Calculated properties

formula & system & theory & remark & result \\
\hline
InAs (F-43m) with Hg on 1.56% of the In sites (2.8×10²⁰ cm⁻³) & periodic array of neutral dopants, at the undoped r2SCAN+rVV10 lattice, no spin-orbit coupling & r²SCAN & not checked against measurements & ε$_v$ − ε$_F$ 0.111 eV; E$_C$ − E$_F$ 0.192 eV \\
GaAlAs$_2$:Zn (P-4m2, 12.5% of Al sites, [Zn] = 1.4×10²¹ cm⁻³) & chemically ordered alloy, periodic neutral impurities, r2SCAN lattice of the undoped host, spin-orbit coupling neglected & r²SCAN & not checked against measurements & valence band maximum relative to the Fermi level in the undoped crystal with the same hole density and a uniform neutralising background 0.285 eV \\
crystalline ZnSe (F-43m) containing 6.25 As_Se impurities per hundred Se sites (1.4×10²¹ cm⁻³) & neutral dopants arranged periodically, fixed undoped r2SCAN cell, without spin-orbit interaction & LAK on r²SCAN geometries & not checked against measurements & ε$_v$ − ε$_F$ 0.153 eV; E$_C$ − E$_F$ 2.315 eV \\
ZnSe (space group F-43m) doped with 6.9×10²⁰ cm⁻³ P occupying 3.12% of the Se sublattice & neutral dopants arranged periodically, fixed undoped r2SCAN cell, without spin-orbit interaction & TASK on r²SCAN geometries & not checked against measurements & valence band maximum minus Fermi energy for the pristine crystal with an equal number of holes in the rigid-band picture 0.145 eV; D(E$_F$) for rigid bands of the pure host at matched hole density 7.2e+21 per eV per cm³ \\
CdTe (F-43m) with Sb on 3.12% of the Te sites (4.5×10²⁰ cm⁻³) & periodic array of neutral dopants, at the undoped r2SCAN+rVV10 lattice, no spin-orbit coupling & LAK on r²SCAN geometries & not checked against measurements & ε$_v$ − ε$_F$ 0.093 eV; E$_C$ − E$_F$ 1.404 eV \\
crystalline SiGe (F-43m) containing 6.25 Be_Si impurities per hundred Si sites (1.5×10²¹ cm⁻³) & chemically ordered alloy, periodic neutral impurities, r2SCAN lattice of the undoped host, spin-orbit coupling neglected & TASK on r²SCAN geometries & not checked against measurements & valence band maximum relative to the Fermi level in the undoped crystal with the same hole density and a uniform neutralising background 0.739 eV \\
crystalline ZnTe (F-43m) containing 6.25 P_Te impurities per hundred Te sites (1.1×10²¹ cm⁻³) & periodic doping, neutral charge state, lattice vectors held at pristine r2SCAN+rVV10 values, SOC off & HSE06 on r²SCAN geometries & not checked against measurements & ε$_v$ − ε$_F$ 0.250 eV; E$_C$ − E$_F$ 2.444 eV \\
cubic BN (F-43m) doped with Be on 3.12% of the B sites (2.7×10²¹ cm⁻³) & neutral dopants arranged periodically, fixed undoped r2SCAN cell, without spin-orbit interaction & TASK on r²SCAN geometries & not checked against measurements & ε$_v$ − ε$_F$ 0.297 eV; E$_C$ − E$_F$ 5.725 eV \\
GaAlAs$_2$:Mg (P-4m2, 12.5% of Ga sites, [Mg] = 1.4×10²¹ cm⁻³) & chemically ordered alloy, periodic neutral impurities, r2SCAN lattice of the undoped host, spin-orbit coupling neglected & r²SCAN & not checked against measurements & valence band maximum minus Fermi energy for the pristine crystal with an equal number of holes in the rigid-band picture 0.287 eV; D(E$_F$) for rigid bands of the pure host at matched hole density 7.6e+21 per eV per cm³ \\
crystalline AlSb (F-43m) containing 6.25 C_Sb impurities per hundred Sb sites (1.1×10²¹ cm⁻³) & periodic doping, neutral charge state, lattice vectors held at pristine r2SCAN+rVV10 values, SOC off & TASK on r²SCAN geometries & not checked against measurements & valence band maximum relative to the Fermi level in the undoped crystal with the same hole density and a uniform neutralising background 0.283 eV \\
phosphorus-doped γ-InSe, R3m, with P substituting for 3.12% of the Se atoms (5.3×10²⁰ /cm³) & bulk layered, fixed cell of the undoped crystal (r2SCAN+rVV10), periodic neutral dopants, lower-half site (along z) with 3 In nearest neighbors, 3m site, SOC excluded & r²SCAN on r²SCAN+rVV10 geometries & not checked against measurements; another form is close in energy, and other methods may prefer it & valence band maximum relative to the Fermi level in the undoped crystal with the same hole density and a uniform neutralising background 0.311 eV \\
InP (F-43m) with Hg on 6.25% of the In sites (1.2×10²¹ cm⁻³) & periodic array of neutral dopants, at the undoped r2SCAN+rVV10 lattice, no spin-orbit coupling & LAK on r²SCAN geometries & not checked against measurements & ε$_v$ − ε$_F$ 0.220 eV; E$_C$ − E$_F$ 1.666 eV \\